Calculated properties

Crystal; Symmetry; System; Method; Remark; Result
4H-silicon carbide; P6_3mc; (S_C–C_i) defect complex, on the hexagonal site of C, net spin 0 μB at charge +2 and 1 μB at charge +1; hybrid DFT (HSE06); "it has rearranged away from the named sites; the pair isn't bound at some charges"; "mass-weighted atomic displacement between the relaxed +2 and +1 charge states 3.50 amu^½ Å; ΔR_max between charge states +2 and +1 0.42 Å"
initially bare ZrN(100), after adsorbing 14.3 Br per nm²; -; reaction Br(g) → Br(surface), 0.84 nm² cell; r2SCAN+rVV10; "not checked against measurements; a rebuilt layer, which a real surface needn't reach; its electronic state is in doubt"; mean ΔE_rxn from zero up to this coverage -3.20 eV
(110)-oriented germanium in which every top surface atom carries one H atom; -; etch step (*Ge)(*GeH)2Ge• + CCl4(g) → (*Ge)(*GeH)2GeCl + CCl3(g) (the dangling bond taking Cl from CCl4), 1.36 nm² cell; HSE06-D3(BJ)//r2SCAN+rVV10 with a ωB97M-V cluster correction; "r2SCAN+rVV10 missed its lab check on barriers; semilocal DFT tends to lower or remove radicals' barriers"; "reaction barrier measured from the adsorbed initial state 0.12 eV; energy of the transition state with respect to the infinitely separated reactants -0.20 eV; reverse activation barrier with respect to the adsorbed final state 0.97 eV; overall barrier height (greatest energy of any state above any preceding one, desorption steps included) 0.29 eV"
monoclinic gallium oxide; -; (S_O–V_O) defect complex, charge +1, spin 1/2, on the O site with 3 Ga at a mean 1.91 Å and the O site with 3 Ga at a mean 1.91 Å, about C1 symmetry; r2SCAN on HSE06 geometries; this charge is never the stable one; "spin population summed over all Ga atoms 0.59 electrons; spin population summed over all O atoms 0.33 electrons; spin population summed over all S atoms 0.08 electrons"
amorphous solid VSi2; -; melt-quenched, begun with parallel moments, atoms at rest, two spin channels in parallel; PBEsol + Kubo-Greenwood; "this method missed its lab check on glasses; spin mixing could raise it; such Si-rich glasses come out far too low; not fully relaxed; a learned potential made the glass"; residual resistivity ρ_0 198 μΩ-cm
V_Si with 2 H atoms added, near the interface of HfO2 on Si(001); -; 3.1 Å into the Si from interface 1, the upper (001) face of Si against HfO2; DFT (r2SCAN); "one site in one model; includes a wider rearrangement of the stack; its rebonding leaves an atom further out short of a bond; not checked against measurements"; "binding energy of 2 H atoms with respect to free atoms, positive for bound, Fermi level at the Si valence-band edge 5.17 eV; E_bind (positive = bound) referenced to 2 H atoms in vacuum, E_F = (E_VBM + E_CBM)/2 of Si 5.92 eV"
interstitial hydrogen near the interface between amorphous Al2O3 and bixbyite In2O3(001); -; 2.1 Å into the bixbyite In2O3 from interface 1, bonded to 1 O at charge +1, bonded to 1 In at charge -1; hybrid DFT (HSE06); "one site in one model; one charge is only metastable; not converged with the cell's size; its depth differs with its charge; this method missed its lab check; includes rebonding"; ΔQ between the relaxed geometries of charge states +1 and -1 9.3 amu^½ Å
Ba,Ta-codoped polar orthorhombic Hf0.5Zr0.5O2 (Pca2₁) with 3.12% Ba and 6.25% Ta on the cation sites; -; stress-free, one quasi-random Zr15Hf14Ta2BaO64 cell, uniform polarization reversal through the tetragonal structure; r2SCAN+rVV10; -; "anion switching displacement relative to the cations (mean) 0.583 Å; Z* of an anion averaged over its travel -1.96 e"
clean C54 TiSi2(001) surface; -; Si atom (bonded to 2 H and 2 N, and to Si and 2 Ti of the surface) of intact adsorbed SiH2(NHtBu)2, coverage 0.64 per nm²; r2SCAN+rVV10; "the thin slab distorts; the surface is metastable, as it has a lower form; at best metastable, as a reacted form is lower"; "maximum bond length r_max(Si–Ti_surf) 3.06 Å; vertical distance above the highest heavy atom of the adsorbate-free surface 1.8 Å"
a-GaZnO (Ga:Zn = 2:1); -; "Zn atom (with a share of the trapped electrons; neighbours O at 2.05, 2.05 and 2.09 Å; nearest metal Ga at 2.54 Å; 2.11 Å from the defect) at an O vacancy holding one H (charge -1; as H on metal; the missing O was bonded to 2 Ga and 2 Zn; nearest metals Ga at 1.8 Å, Zn at 2.1 Å, Zn at 2.1 Å, Ga at 2.4 Å and Ga at 3.3 Å)"; DFT (r2SCAN); "such values missed their lab check; a learned potential made the glass; metals trap two of the electrons; includes a lasting rearrangement of the glass"; "⁶⁷Zn NQCC (C_Q) -12.4 MHz; asymmetry parameter η of the electric field gradient tensor 0.49"
α-cristobalite SiO2(101) with 4.9 single silanols per nm²; -; "band of the C-C stretch of CH3 bonded to C (mixed with the C-C stretch of CH bonded to two C and Ru; the higher in wavenumber of 2 such; one mode per cell) at the reacting site after the step O-H* + Ru(EtCp)(dmpd) → O-Ru(dmpd)* + EtCpH (dmpd = 2,4-dimethylpentadienyl), 1.6 nm² cell"; rev-vdW-DF2; the product may have lower forms; d_avg of the bonds involved in the stretching mode 1.507 Å
Zn2SnO4 (P4122) with 6.25% Sb substitution for Zn (1.5×10²¹ cm⁻³); -; periodic array of neutral dopants, site beside 4 O, at the undoped r2SCAN lattice, site symmetry 2, no spin-orbit coupling; TASK on r2SCAN geometries; the same calculation in HSE06 missed its lab check; "optical effective mass for E ∥ c (pure host, rigid bands, equal electron count) 0.482 mₑ; Drude effective mass transverse to the c axis of the dopant-free host with the same number of electrons in rigid bands 0.489 mₑ"
SiMe3(NHSiMe3) adsorbed on bare bixbyite In2O3(111); -; coverage 0.56 per nm², intact; r2SCAN+rVV10; at best metastable, as a reacted form is lower in r2SCAN+rVV10; "N-H(ads)···O hydrogen bond length (shortest, H···O) 2.08 Å; largest change in Si-N bond length on adsorption 0.029 Å; largest change in N-H bond length on adsorption 0.016 Å; largest change in Si-C bond length on adsorption 0.010 Å"
gas-phase dissociation Te(NEtMe)2 → Te(NEtMe) + NEtMe; -; -; PBE0-D3(BJ)//ωB97X-D3(BJ); not checked against measurements; bond dissociation energy (BDE) at 0 K 1.62 eV
trivalent Si center back-bonded to two N atoms and one O atom near the Si(001)/Si4O5N2 interface; -; 4.1 Å into the amorphous Si4O5N2 from interface 1, total charge 0, reaction: Si-H + HCl → Si-Cl + H2; RPBE; "one path at one site in one model; not checked against measurements"; "activation energy of the forward reaction 0.61 eV; reverse barrier 0.82 eV; energy change of the reaction (products minus reactants) -0.21 eV"
inward diffusion of S at the Al/Rh-terminated RhAl(110) surface; -; 1.3 S atoms/nm², from its most stable site on the surface to that 2.15 to 4.3 Å deep; r2SCAN+rVV10 + harmonic transition-state theory on rescaled rev-vdW-DF2 geometries and vibrations; "not checked against measurements; the saddle leads to a state with a displaced host atom"; "lg(k/s⁻¹) at 200 °C -61.2; lg(k/s⁻¹) at 300 °C -48.3; lg(k/s⁻¹) at 400 °C -39.3"
amorphous Si2N2O with 1.7 NH2, 3.4 OH and 3.4 NH per nm²; -; C atom (bonded to O and 2 C, and to N of the surface) of intact adsorbed hexafluoroacetylacetone (enol), coverage 0.85 per nm²; r2SCAN+rVV10; "one small patch, and a learned potential made the glass; the surface is metastable, as it has a lower form; at best metastable, as a reacted form is lower"; "bond distance R(C–O) 1.38 Å; length of the shortest carbon–carbon bond 1.48 Å; upper end of the C–C bond-length range 1.55 Å; distance from adsorbate C to the bonded surface N atom 1.52 Å; vertical distance above the highest heavy atom of the adsorbate-free surface 0.5 Å"
PtF3(ads) → PtF2(ads) + F(ads) on the Pt(111) surface; -; -; optB88-vdW//rev-vdW-DF2; this method puts whole depositions too far uphill; ΔE of reaction with adsorbates at infinite separation 0.32 eV
BAs (F-43m) with S on 3.12% of the As sites (1.1×10²¹ cm⁻³); -; periodic array of neutral dopants, at the undoped r2SCAN lattice, no spin-orbit coupling; HSE06 on r2SCAN geometries; this method missed its lab check; "computed Δ(E_C − E_V) of the pristine host with the same density n of jellium-compensated electrons -0.030 eV; optical effective mass of the undoped host with the same number of electrons added in a jellium background 0.366 mₑ; unscreened free-carrier plasma energy of the undoped crystal with as many electrons and a uniform neutralising background 2.07 eV"
low-density amorphous InGaZnO4 (5.24 g/cm³); -; O atom (neighbours Ga at 1.93 Å (which has 5 O), Ga at 1.97 Å (4 O), Zn at 2.05 Å (5 O), In at 2.19 Å (5 O)), defect-free, quenched sample 1, 1 eV broadening, energy scale calibrated to ZnO's measured peak; LAK with a full core hole on r2SCAN geometries; "such values missed their lab check; a learned potential made the glass"; "O K-edge onset energy (σ = 0.25 Mb) 532.37 eV; centre of gravity of the oxygen K-edge X-ray absorption spectrum over 528–548 eV 538.92 eV; O K-edge XAS peak position (1st of 2 peaks) 533.9 eV; O K-edge absorption peak energy (2nd of 2 peaks) 539.8 eV"
monoclinic zirconia; P2_1/c; C_O, on the O site with 4 Zr neighbours at a mean 2.21 Å, net spin 1 μB at charge -1 and 0 μB at charge -2; DD-r2SCAN; "one charge is never the lowest (negative U); the host also self-traps holes; such values missed their lab check"; "photon energy of vertical emission on hole capture at charge -2, if radiative 2.30 eV; E_abs for hole photoemission to the valence band from q = -1 (vertical) 4.22 eV"
the aqueous reaction HF + SiH(OH)(GeH3)2 → SiHF(GeH3)2 + H2O; -; undissociated molecules at 1 mol/L in pure water, no explicit solvent; ωB97M-V/C-PCM//B3LYP-D4; checked against only a few measurements; Δ_rG(25 °C) -28.2 kJ mol⁻¹
H-terminated Si(100)-(2×1) (initially one H per dimer atom) with 5.1 H atoms per nm² replaced by I; -; recoil ejection of I from the surface, kick along the outward normal to the I atom, which has 1 I-Si bond to the surface and is outermost, 1.18 nm² cell at 0 K; DFT (r2SCAN); -; "initial length of the I–Si bond to the surface 2.45 Å; Bader charge on the kicked I atom before the kick -0.50 e"
(111) facet of CaF2; -; reaction Ca(OCH3)2* → Ca vacancy + Ca(OCH3)2(g) at a top Ca atom (originally bonded to 7 F), 1.52 nm² cell; ωB97M-V//r2SCAN+rVV10; not checked against measurements; energy to desorb the etch product 6.39 eV